NaCdIn2 (space group Cmcm) was studied in r2SCAN+rVV10, where its heat of formation equals -0.2 eV per atom. Within r²SCAN, LiBi(CO3)2 (space group Pmc21) is found to have a heat of formation of -1.6 eV per atom. Within r²SCAN, Ag2ZnP2O7 (space group P42/mnm) is found to have a heat of formation of -1.8 eV per atom. Within GGA-PBEsol, LuIr2B2 (space group I4/mmm) is found to have a heat of formation of -0.7 eV per atom. NaSrP (space group P63/mmc) was studied in r2SCAN+rVV10, where its heat of formation equals -0.9 eV per atom. Within r2SCAN+rVV10, Tl2Cu2HfSe4 (space group C222) is found to have a heat of formation of -0.7 eV per atom. Within r²SCAN, TlBiTe2 (space group R-3m) is found to have a heat of formation of -0.4 eV per atom. Within r²SCAN, Heusler ScCu2Ga (space group Fm-3m) is found to have a heat of formation of -0.4 eV per atom. Within r²SCAN, GaAl3O6 (space group Pna21) (no spin) is found to have a heat of formation of -3.0 eV per atom. Li3NdSb2 (space group P-3m1) was studied in r²SCAN, where its heat of formation equals -1.0 eV per atom. La(CN2)F (space group P63/mmc) was studied in r²SCAN, where its heat of formation equals -1.8 eV per atom. Cs2GeSbAs (space group Pbam) was studied in r2SCAN+rVV10, where its heat of formation equals -0.5 eV per atom. La2GeI2 (space group R-3m) was studied in HSE06+D3, where its heat of formation equals -1.5 eV per atom. Within r2SCAN+rVV10, chalcopyrite AgInS2 (space group I-42d) is found to have a heat of formation of -0.6 eV per atom. LiAuF2 (space group R-3m) was studied in r²SCAN, where its heat of formation equals -2.0 eV per atom. Within r²SCAN, AuAsI4 (space group C2) is found to have a heat of formation of -0.1 eV per atom. Fe4ZnB4 (space group P-4m2) was studied in r²SCAN, where its heat of formation equals -0.2 eV per atom. NaIrPbH6 (space group F-43m) was studied in r²SCAN, where its heat of formation equals -0.2 eV per atom. Within r²SCAN, Na3TmTl4 (space group Im-3m) is found to have a heat of formation of -0.2 eV per atom. BaPb3S4 (space group R3m) was studied in r2SCAN+rVV10, where its heat of formation equals -1.1 eV per atom. LiPdAs (space group F-43m) was studied in r²SCAN, where its heat of formation equals -0.5 eV per atom. Pb2(I2)(CO3)2 (space group P21/c) was studied in r2SCAN+rVV10, where its heat of formation equals -1.2 eV per atom. Within r²SCAN, SrPd2Cd2 (space group I4/mmm) is found to have a heat of formation of -0.5 eV per atom. SeBr2 (space group Pbcn) was studied in r2SCAN+rVV10, where its heat of formation equals -0.1 eV per atom. Ti2ReIr (space group Fm-3m) was studied in r²SCAN, where its heat of formation equals -0.8 eV per atom. Within r2SCAN+rVV10, Rb2PdSe2 (space group Immm) is found to have a heat of formation of -1.0 eV per atom. Within r²SCAN, Ca5InGe2 (space group I4/mcm) is found to have a heat of formation of -0.7 eV per atom. Within r²SCAN, Ruddlesden-Popper Ba2ZrS4 is found to have a heat of formation of -2.2 eV per atom. SrGa2ThO6 (space group R3) was studied in r²SCAN, where its heat of formation equals -2.9 eV per atom. Within r²SCAN, Ca3Ir4Ga4 (space group I-43m) is found to have a heat of formation of -0.7 eV per atom. CsLi2TlBr4 (space group P-4m2) was studied in r²SCAN, where its heat of formation equals -1.6 eV per atom. Zr2PTe (space group P63/mmc) (no spin) was studied in r²SCAN, where its heat of formation equals -1.1 eV per atom.